crystal; system; theory; remark; result
gas-phase dissociation RhCp(CO)(N2)⁺ → RhCp(CO) + N2⁺; -; ωB97M-V//ωB97X-D3(BJ); "not checked against measurements; a ground state's spin is unsure"; fragmentation energy at 0 K 10.02 eV
fully strained (unrelaxed in-plane) epitaxial Re layer on Nb(110); θ = 3 ML; r²SCAN+rVV10; -; "WF 4.74 eV; nearest-neighbour distance between first-layer atoms and substrate Nb atoms 2.72 Å; Bader charge q per atom, first atomic layer -0.45 e; absolute Hirshfeld spin moment per atom of the top layer 0.00 μ_B; E_d − E_F of the surface layer -0.67 eV"
NHNH on F-precovered Rh(111) (11.9 F/nm²); slab area 1.01 × 10⁻¹⁴ cm² per cell; optB88-vdW//rev-vdW-DF2; the same calculation in rev-vdW-DF2 missed its lab check on clean surfaces; "energy of adsorption (negative = exothermic) -2.45 eV; change in adsorption energy relative to the clean surface (positive = weaker binding) -0.52 eV"
rutile PdO2; -; rev-vdW-DF2; "has imaginary modes; open d shells are described poorly without a U"; "shortest O-O interatomic distance 2.462 Å; shortest oxygen-palladium distance 1.979 Å; shortest Pd-Pd interatomic distance 3.176 Å"
the reaction Ir(CH2CHCH2)3(g) + 1/2 [Al(N(CH3)2)3]2(g) → IrAl(s) + 3 CH3CHCH2(g) + 3 HCN(g) + 3 CH4(g); -; ωB97M-V with measured sublimation enthalpies and rev-vdW-DF2's formation energy of the solid; this method missed its lab check; reaction enthalpy at 298 K 0.92 eV
a-InZnO (In:Zn = 1:5); "O atom (bonded to 3 In and 1 Zn; 2.95 Å from the defect) at interstitial H (charge -1; as a hydroxyl; nearest metals Zn at 2.4 Å, Zn at 2.5 Å, Zn at 2.5 Å, Zn at 2.5 Å and Zn at 2.6 Å)"; LAK on r²SCAN geometries; "such values missed their lab check; a learned potential made the glass; it may ionize in a larger cell; metals trap two of the electrons, and in HSE06 such forms are almost never as stable as charge +1"; ¹⁷O QCC (C_Q) 3.04 MHz
the gas-phase reaction SnMe3(NC4H8) → SnMe3 + NC4H8; NC4H8: pyrrolidino; a collision-limit estimate on ωB97M(2)//PBE0-D3(BJ); not checked against measurements; "log10 of an upper bound on the high-pressure rate constant in s⁻¹ at 200 °C -10.6; log10 of an upper bound on the high-pressure rate constant in s⁻¹ at 300 °C -5.3; log10 of an upper bound on the high-pressure rate constant in s⁻¹ at 400 °C -1.6"
F⁻-induced Ge–O bond scission in the GeO2 model cluster GeCl2(OH)-OGeH3 in water; explicit solvation by 3 further H2O, 1 mol dm⁻³ etchant, by an associative mechanism; ωB97M-V/SMD//B3LYP-D4; this method missed its lab check; "ΔE‡_elec(gas) contribution to ΔG‡ (25 °C) 116.2 kJ mol⁻¹; continuum solvation correction ΔΔG_solv to the free-energy barrier at 25 °C -71.8 kJ mol⁻¹; ZPE contribution to ΔG‡ at 25 °C -10.6 kJ mol⁻¹; thermal enthalpy correction to ΔG‡ (excluding ZPE) at 25 °C -5.6 kJ mol⁻¹; contribution of the entropy of activation to ΔG‡ at 25 °C (−TΔS‡) 11.7 kJ mol⁻¹"
Si solute at the (11-21)[1-100] symmetrical tilt grain boundary in hcp Ru; one solute per 0.84 nm² of boundary area; DFT (PBEsol); the same calculation in r2SCAN missed its lab check; ΔE_seg for the most stable segregation site, bulk Ru substitutional reference (negative = attractive) -0.77 eV
gas-phase reaction Zr(NMe2)(OH)3 → Zr(NMe2)(OH)2 + OH; -; PBE0-D3(BJ); -; "d_reactant(Zr-O), leaving ligand 1.947 Å; total Mayer-Wiberg bond order to the leaving ligand 0.95; relaxed bond stiffness (inverse compliance) of the bond being cleaved 293 N/m; sum of Bader atomic charges over the leaving ligand in the reactant -0.68 e; D_e to unrelaxed fragments 540 kJ mol⁻¹"
otherwise H-covered 4H-SiC(0001); "reaction PH2* → PH* + H* (decomposition of an adsorbed fragment; the group's H moves to a surface Si atom that is two bonds from its site) at two neighbouring top atoms (Si-PH2 and bare Si), 0.98 nm² cell"; transition-state theory on ωB97M-V//r²SCAN+rVV10 with a CCSD(T) cluster correction; r2SCAN+rVV10 missed its lab check on barriers; "log10[k(1100 °C)/s⁻¹] 11.0; log10[k(1350 °C)/s⁻¹] 11.3; log10[k(1600 °C)/s⁻¹] 11.5"
SiH3 on the silicon-terminated PtSi(011) surface, Miller index referred to axes b < a < c; -; RPBE//rev-vdW-DF2; the same calculation in rev-vdW-DF2 missed its lab check; E_form using SiH4 gas and H2 gas as references -0.59 eV
bare CoSi2(111), ending in a Si-Co-Si trilayer; "surface Co atom (bonded to 7 Si, and to Cl of the adsorbate; 0.5 Å below the adsorbate-free surface's top heavy atom; one of 2 alike) beside reacted SiCl4 (split into Cl2Si (on Co) and 2 × Cl (on Co and Si)), coverage 0.91 per nm²"; r²SCAN ΔSCF on r²SCAN+rVV10 geometries; "its lab check passed, but had no case like this; its calibration, in a metal, may not carry over; other products may be lower"; cobalt 2p3/2 electron binding energy below the Fermi level after calibration against a single experimental peak 778.30 eV
Si0.5Ge0.5(100)-(2×1), with one H on each dimer atom; "etch step (*Ge)2Ge(OH)2 + H2O(g) + H2O(g) → (*Ge)Ge(OH)3 + *GeH + H2O(g) (H2O breaking the Ge-Ge back bond, with a second H2O as the proton's relay; once the site has reacted with 1 H2O), 1.22 nm² cell"; transition-state theory on rev-vdW-DF2//r²SCAN+rVV10; "r2SCAN+rVV10 missed its lab check on barriers; a lower path may exist; one random arrangement of the alloy"; "lg(k/s⁻¹) at 25 °C, reactant already adsorbed -21.3; lg(k/s⁻¹) at 250 °C, reactant already adsorbed -7.0; lg(k/s⁻¹) at 600 °C, reactant already adsorbed 0.6"
ferroelectric Pca2_1 Hf0.5Zr0.5O2(001) film sandwiched between Ti-terminated TiN(111) electrodes under short-circuit conditions; 8 cation planes thick, ordered alloy, rock-salt TiN strained to fit the film, abrupt single-domain model, polarization counted from cubic fluorite, with 1 O added for each outermost cation at its top interface, polarized toward the top interface; spin-polarized r²SCAN+rVV10 on geometries relaxed without spin; "not checked against measurements; the reference film became distorted at an interface; includes any change in the interface's reconstruction"; relative formation energy ΔE_f (stoichiometric interface as zero, O2 reservoir at 0 K, uncorrected) -5.38 eV per O added
the reaction CH2C(O)CHC(CH2)O* → CH2C(O)CHC(CH)O* + H* on Co(0001); -; rev-vdW-DF2; -; "d(C–H) at the transition state for the bond being cleaved 1.76 Å; imaginary frequency of the transition state (magnitude, rigid slab) 805 cm-1; q_Bader(ads) at the TS -1.68 e; zero-point energy contribution to the forward activation barrier -0.16 eV"